ScAlCTe in P4_1, No. 76 by DFT (r2SCAN) => low-frequency dielectric constant 16.7
Ge2As2S7 in Fdd2 by DFT (r2SCAN) => low-frequency dielectric constant 5.0
SrO2 (strontium peroxide) in I4/mmm, No. 139 by PBE0 => low-frequency dielectric constant 13.6
TlLaO3 in P6_3cm, No. 185 by DFT (r2SCAN) => low-frequency dielectric constant 15.7
RbBaTiTaO6 in R3m by DFT (r2SCAN) => low-frequency dielectric constant 44.0
CaMoO4 (calcium molybdate) in I4_1/amd, No. 141 by hybrid DFT (HSE06) => low-frequency dielectric constant 8.7; vs measured: CaMoO4 (I41/a): static permittivity 10.8 (ceramic, microwave frequency)
layered perovskite BaLa4Ti4O15 by DFT (r2SCAN) => low-frequency dielectric constant 84.7; vs measured: static permittivity 46 (ceramic, microwave frequency)
Al2AsP in P-4m2, No. 115 by r²SCANh => low-frequency dielectric constant 9.6
Li7Nb7WO24 in R3, No. 146 by r²SCANh => low-frequency dielectric constant 20.3
Ti3O5 in Cc by r²SCAN+U, with HSE06's ε∞ => low-frequency dielectric constant 23.9
Pb3Bi2Te6 in R-3m, No. 166 by r²SCAN+rVV10 => low-frequency dielectric constant 103.6
Al2TaO4N in Pnma, No. 62 by DFT (r2SCAN) => low-frequency dielectric constant 13.4
SrCuO2 in Cmcm, No. 63 by r²SCAN+U, with HSE06's ε∞ => low-frequency dielectric constant 10.7
AsTeBr in R3m, No. 160 by HSE06+D3 => low-frequency dielectric constant 32.5